When a Cd dopant on a Si site in sinoite (Si2N2O) (1 in 16) is calculated with PBEsol, the net magnetic moment of the simulation cell (spin only) is 1.965 Bohr magnetons and the maximum atom-resolved spin moment is 0.314 Bohr magnetons.
We ran MACE-MPA-0 (machine-learned potential) on the (001) surface of BaNiSb (space group P213) (13.6 Å film) and found that its surface energy per unit area is 0.59 J/m².
We ran r2SCAN on a (11-20)-oriented surface of SrPuO4 (space group R-3m) (7.8 Å film) (remark: doubtful: it includes the strain energy of another functional's geometry) and found that its surface energy per unit area is 0.62 J/m².
We ran HSE06 on C substituting for N (site 2 of 3) in Ca2MoN3 (space group P-1) (1 in 18) and found that its substitution energy is 2.16 eV.
We ran r2SCAN+rVV10 on the (100) surface of Mo4Cr3 (space group I4/mmm) (4.5 Å film) and found that its electron work function is 4.08 eV.
We ran WC on a (001)-oriented surface of HfTiGe (space group I4/mmm) (14.7 Å film) (remark: doubtful: it includes the strain energy of another functional's geometry) and found that its surface energy per unit area is 2.00 J/m².
When In2Al (space group Fddd) is calculated with r2SCAN, the unit cell dimension a is 5.692 Å, the b lattice parameter is 9.461 Å and the lattice parameter c is 20.82 Å.
When Pd substituting for Cu in Sc3Cu2Zn (space group P4/mmm) (12.5% Pd) is calculated with r2SCAN, the density of states N(E) averaged over approximately E_F ± 0.4 eV is 0.695 states/eV per atom.
When a Bi dopant on a Sn site (6-fold site) in SrSn2Te3 (space group Pmc21) (1 in 8) is calculated with r2SCAN (remark: doubtful: the moment doesn't fit the electron count, so bands are partly filled on this k-mesh), the computed widest band gap in the vicinity of the Fermi level is 0.417 eV and the computed energy separation between the highest filled and lowest empty states is 0.000 eV.
When the (110) surface of BaGeP2 (space group I-42d) (5.1 Å film) is calculated with PBEsol, the EA is 3.10 eV.
When the (110) surface of BaSn2Te3 (space group Pmc21) (8.2 Å film) is calculated with BEEF-vdW, the ionization potential (IP) is 4.60 eV.
When a neutral Al vacancy defect (next to 6 Al and 6 Ti) in Ti4WAl2C3 (space group R3m) (40-atom cell) is calculated with HSE06, the density of states N(E) averaged over approximately E_F ± 0.4 eV is 0.316 states/eV per atom.